Ga3Pt4PdCa2 [P-4m2] / r2SCAN / absorption cross section per unit volume of a small sphere in water from 400 to 700 nm: 20 μm²/μm³ / absorption cross section per unit volume of a small sphere in water from 700 to 1350 nm: 5.1 μm²/μm³
InCuRhCa2 [Imm2] / r2SCAN / magnitude of CQ(In): 300 MHz / frequency of the uppermost In NQR line: 49.4 MHz
IrRuTiHf [F-43m] / r2SCAN / Hf-5d N(EF) per eV per Hf atom: 0.39 / Ti-3d N(EF) per eV per Ti atom: 1.09 / Ru-4d N(EF) per eV per Ru atom: 0.71 / Ir-5d N(EF) per eV per Ir atom: 0.59
C17H14CuN5S [P-1] / r2SCAN+rVV10 / average QTAIM atomic volume of Cu: 14.1 Å³ / average QTAIM atomic volume of C: 10.0 Å³ / average QTAIM atomic volume of N: 13.9 Å³ / average QTAIM atomic volume of H: 6.5 Å³ / average QTAIM atomic volume of S: 28.9 Å³
ZnCo6Fe [P-6m2] / r2SCAN / mean atomic volume: 11.1 Å3/atom
TlNaK2Br4 [P2/m] / r2SCAN+rVV10 / calculated minimum direct band gap: 4.02 eV / bandgap calculated with spin–orbit coupling (SOC): 3.68 eV
Sn4V6Sc [R-3m] / r2SCAN / NN V–V separation: 2.53 angstrom / shortest V–Sn bond length: 2.76 angstrom / shortest Sc–Sn bond length: 2.80 angstrom
ZnCs2GeS4 [Fddd] / r2SCAN+rVV10 / formation energy: -1.12 eV/atom
Cu2NiO3 [Pmmn] / r2SCAN+U shifted to the HSE06 gap / direct absorption onset at α = 1 μm⁻¹: 3.42 eV / calculated absorption onset relative to the band gap: 0.20 eV / direct absorption onset at α = 10 μm⁻¹: 3.47 eV / direct absorption coefficient at 589 nm: 0.00 per μm / ideal solar cell efficiency for a 0.5 μm thick absorber with direct absorption only: 1.5 %
SrMg2AuSn [I4mm] / r2SCAN / ε′(633 nm): 0.90 / imaginary part of the dielectric function at 633 nm: 24
C12H26Br2CaN6O8 [P-1] / HSE06 / calculated minimum direct band gap: 5.65 eV / bandgap calculated with spin–orbit coupling (SOC): 5.53 eV
RhCrTaTi [F-43m] / r2SCAN / ε″ (interband, 3 eV): 19 / ε″ (interband, 5 eV): 14
Sc5CN4 [I4/m] / r2SCAN / bare Drude plasma energy: 3.36 eV / lowest principal unscreened plasma frequency: 2.74 eV / energy of the lowest plasmon mode: 12.77 eV / solar energy absorption of an opaque layer: 63 % / T_lum (film thickness 10 nm): 54 % / spectral width of the hyperbolic regime: 0.03 eV
CrTa3B8 [P6/mmm] / r2SCAN / formation energy: -0.62 eV/atom
SnPtV6 [Pm-3] / r2SCAN / Sn 5p electron count per atom (filled states): 3.2 / occupied Sn 5p band centre relative to EF: -3.76 eV
InGdCl6 [C2] / r2SCAN+rVV10 / mh at 13° to the (001) plane normal: 1.2 m_0 / effective mass of holes at 13° to the a-axis: 5.7 m_0 / effective mass of holes in the b direction: 15 m_0
SnZrCl6 [R-3] / r2SCAN+rVV10 / electron effective mass in the ab plane: 0.97 m_0 / electron effective mass along c: 0.65 m_0
Ca3BCNBr2 [Pnma] / r2SCAN / shortest B–N bond length: 1.36 angstrom / shortest B–C bond length: 1.45 angstrom / shortest Ca–N bond length: 2.38 angstrom / shortest Ca–C bond length: 2.56 angstrom / shortest Ca–Br bond length: 2.91 angstrom
Ti3Pd4Sb4 [Pm] / r2SCAN / Ti 3d electron count per atom (filled states): 2.9 / occupied Ti 3d band centre relative to EF: -1.76 eV / Pd 4d electron count per atom (filled states): 9.3 / occupied Pd 4d band centre relative to EF: -3.61 eV / Sb 5s electron count per atom (filled states): 1.6 / occupied Sb 5s band centre relative to EF: -10.17 eV
AuCa3 [Cmcm] / r2SCAN / Ca-3d N(EF) per eV per Ca atom: 0.63 / Au-5d N(EF) per eV per Au atom: 0.037
Bi7Sb3 [R3m] / r2SCAN+rVV10 / free-carrier plasma frequency: 1.84 eV / RMS Fermi velocity: 7.36 ×10⁵ m/s / product of resistivity and mean free path: 112 ×10⁻¹⁶ Ω m² / smallest principal plasma frequency: 1.83 eV / max. plasma freq.: 1.85 eV / ρλ product along the best axis: 106 ×10⁻¹⁶ Ω m²
Zn8PtCa3 [R-3m] / r2SCAN / ε″ (interband, 0.5 eV): 137 / ε″ (interband, 0.75 eV): 64 / ε″ (interband, 1 eV): 37 / ε″ (interband, 1.25 eV): 24 / ε″ (interband, 1.5 eV): 17 / ε″ (interband, 2 eV): 22
VTiMg14O16 [Pmmm] / r2SCAN / ⟨μ_spin(Ti)⟩ including induced moments: 1.91 Bohr magnetons / ⟨μ_spin(V)⟩ including induced moments: 2.91 Bohr magnetons
YZr2N3 [P-3m1] / r2SCAN / bulk resistivity times mean free path along the axis where the product is largest: 14.9 ×10⁻¹⁶ Ω m²